Simulation summary

Task: estimate the LAK on r²SCAN geometries result for an In atom (bonded to 7 O at 2.13 to 2.62 Å) in amorphous In-Ga mixed oxide with a molar In-to-Ga ratio of 3:1 (quenched, defect-free, sample ID 3) (remark: such values missed their lab check, which had only other elements; a learned potential made the glass).
Answer: ¹¹⁵In C_Q -132 MHz

Task: estimate the HSE06 on r²SCAN geometries result for an In atom (bonded to 5 O at 2.09 to 2.22 Å) in amorphous In-Ga-Zn oxide (In:Ga:Zn = 2:2:1) (defect-free, quenched sample 4) (remark: such values missed their lab check, which had only other elements; a learned potential made the glass).
Answer: ¹¹⁵In C_Q 131 MHz

Task: estimate the LAK on r²SCAN geometries result for an In atom (bonded to 5 O at 2.04 to 2.33 Å) in a-InGaZnO (In:Ga:Zn = 2:1:1) (quenched, defect-free, sample ID 4) (remark: such values missed their lab check, which had only other elements; a learned potential made the glass).
Answer: ¹¹⁵In C_Q 200 MHz

Task: estimate the HSE06 on r²SCAN geometries result for an In atom (bonded to 4 O and 1 H; to 5 O without the defect; 2.17 Å from the defect) at an O vacancy holding one H (charge +1; as H on metal; the missing O was bonded to 4 In; nearest metals In at 2.1 Å, In at 2.2 Å, In at 2.8 Å, Zn at 3.2 Å and In at 3.2 Å) in amorphous In-Zn oxide (In:Zn = 1:1) (remark: such values missed their lab check, which had only other elements; a learned potential made the glass; includes a lasting rearrangement of the glass; the sign means little, as η is near 1).
Answer: ¹¹⁵In C_Q 213 MHz

Task: estimate the LAK on r²SCAN geometries result for an In atom (with a share of the trapped electrons; neighbours O at 2.12, 2.35 and 2.44 Å; nearest metal Zn at 2.85 Å; 2.89 Å from the defect) at interstitial H (charge -1; as a hydroxyl; nearest metals Zn at 2.3 Å, Zn at 2.5 Å, Zn at 2.6 Å, In at 2.9 Å and Zn at 2.9 Å) in a-InGaZnO (In:Ga:Zn = 1:1:2) (remark: such values missed their lab check, which had only other elements; a learned potential made the glass; it may ionize in a larger cell; metals trap two of the electrons, and in HSE06 such forms are almost never as stable as charge +1; includes a lasting rearrangement of the glass).
Answer: ¹¹⁵In C_Q -378 MHz and quadrupolar asymmetry parameter η<sub>Q</sub> 0.19

Q: What does r²SCAN give for an In atom (bonded to 5 O; 3.06 Å from the defect) at an O vacancy (charge 0; the missing O was bonded to 1 In and 2 Ga; nearest metals In at 1.6 Å, Ga at 1.7 Å, Ga at 2.9 Å, In at 3.1 Å and Zn at 3.4 Å) in amorphous In-Ga-Zn oxide (In:Ga:Zn = 1:2:1) (remark: such values missed their lab check, which had only other elements; a learned potential made the glass; includes a lasting rearrangement of the glass)?
A: The ¹¹⁵In C_Q is 201 MHz and the quadrupolar asymmetry parameter η<sub>Q</sub> is 0.12.

Task: estimate the LAK on r²SCAN geometries result for an In atom (bonded to 5 O at 2.07 to 2.20 Å) in a-InGaZnO (In:Ga:Zn = 4:2:3) (quenched, defect-free, sample ID 2) (remark: such values missed their lab check, which had only other elements; a learned potential made the glass).
Answer: ¹¹⁵In C_Q -169 MHz

Q: What does LAK on r²SCAN geometries give for an In atom (with a share of the trapped electrons; neighbours O at 2.18, 2.19, 2.23 and 2.56 Å; nearest metal In at 2.95 Å; 1.73 Å from the defect) at an O vacancy holding one H (charge -1; as H on metal; the missing O was bonded to 2 In and 1 Ga; nearest metals In at 1.7 Å, In at 1.8 Å, In at 2.1 Å, In at 3.0 Å and In at 3.6 Å) in a-InGaZnO (In:Ga:Zn = 4:1:1) (remark: such values missed their lab check, which had only other elements; a learned potential made the glass; it may ionize in a larger cell; metals trap two of the electrons, and in HSE06 such forms are almost never as stable as charge +1)?
A: The ¹¹⁵In C_Q is 198 MHz and the quadrupolar asymmetry parameter η<sub>Q</sub> is 0.67.